Calculated properties

1. TiMoCS (P6̄m2, hexagonal): DFT (PBE) volume per atom 12.7 Å^3/atom
2. Cr₂PI (Pmn2₁, orthorhombic), +1% uniaxial strain along [001]: DFT (PBE) volume per atom 20.0 Å^3/atom
3. Pt₃PdGeSi₃ (Pm, monoclinic): r2SCAN meta-GGA volume per atom 15.4 Å^3/atom
4. LiMnBi2 (P4/nmm): PET-OMat-S (machine-learned potential) (remark: not the ground state) volume per atom 25.1 Å^3/atom
5. Ta₄Nb₂N₃ (Cm, monoclinic), +2% biaxial strain in the (001) plane: r2SCAN meta-GGA volume per atom 13.7 Å^3/atom
6. HfVN₂ (Pmmn, orthorhombic): DFT (PBE) volume per atom 10.2 Å^3/atom
7. InGaAl2N4 (Cm), +4.5% uniaxial strain along [001]: PET-MAD-S 1.6 (machine-learned potential) volume per atom 12.1 Å^3/atom
8. PtPd₃Ni₂Si₃ (Amm2, orthorhombic), +2% uniaxial strain along [001]: DFT (PBEsol) volume per atom 13.0 Å^3/atom
9. HgMg₃S₂Se₂ (P3m1, trigonal): DFT (PBE) volume per atom 25.9 Å^3/atom
10. ScZrGa₂ (Pmmm, orthorhombic), -2% biaxial strain in the (001) plane: MACE-MPA-0 (machine-learned potential) volume per atom 18.5 Å^3/atom
11. PbZrN2 (P4/nmm): DFT (PBEsol) volume per atom 16.1 Å^3/atom
12. TiMoAl6 (P4/mmm), -1.2% biaxial strain in the (001) plane: PET-OMAD-S (machine-learned potential) volume per atom 14.8 Å^3/atom